First-principles data

| Formula | Space group | Case | Theory | Remark | Result |
|---|---|---|---|---|---|
| trigonal Hf<sub>4</sub>ZrS<sub>10</sub> | P-3m1 | Ta replacing Hf (site 2 of 2), site fraction 1/12 | r2SCAN+rVV10 | - | substitution energy 2.40 eV |
| hexagonal ZrCuGa | P-6m2 | (11-20) slab, 10.4 Å thick layer | DFT-PBEsol | - | work function 4.36 eV |
| tetragonal Ba<sub>2</sub>TiSe<sub>4</sub> | I4/mmm | (100) slab, 4.9 Å thick layer | optB88-vdW | - | ionization energy 4.66 eV |
| tetragonal Na<sub>2</sub>CdTiO<sub>4</sub> | I-4 | (100) slab, 12.7 Å thick layer | DFT-PBEsol | - | electron affinity 3.56 eV |
| hexagonal BaGaGe | P-6m2 | - | RPA@r2SCAN | doubtful: the cell and its end members may not have kept one structure | energy of mixing from BaGa2 and BaGe2 in the P6/mmm structure -112.8 meV/atom |
| monoclinic TiTa<sub>2</sub>Si<sub>2</sub>Ge<sub>4</sub> | C2 | - | DFT-PBEsol | - | volume 15.2 Å³/atom |
| Ca2Ag | I4/mmm | (100) surface, 7.3 Å film | hybrid DFT (HSE06) | - | work function 2.94 eV |
| cubic NaO<sub>3</sub>Cl | - | Li replacing Na, site fraction 1/8 | AM05 | doubtful: it includes the strain energy of another functional's geometry | substitution energy 0.10 eV |
| orthorhombic Au<sub>3</sub>Ag<sub>2</sub>BiIn<sub>2</sub> | Fmmm | - | DFT-PBEsol | - | volume 19.8 Å³/atom |
| hexagonal IrGa<sub>2</sub> | P-62m | (10-10) slab, 18.4 Å thick layer | DFT-PBEsol | - | density of states within about 0.2 eV of the Fermi level 0.375 states/eV per atom |
| monoclinic LiInSi<sub>2</sub>O<sub>6</sub> | C2/c | Sn replacing In, site fraction 1/4 | PET-OMat-S+D3(BJ) (machine-learned potential) | - | substitution energy 0.98 eV |
| hexagonal Hf<sub>4</sub>GaGeC<sub>2</sub> | P-6m2 | Si replacing C, site fraction 1/8 | DFT-PBEsol | - | density of states within about 0.4 eV of the Fermi level 0.339 states/eV per atom |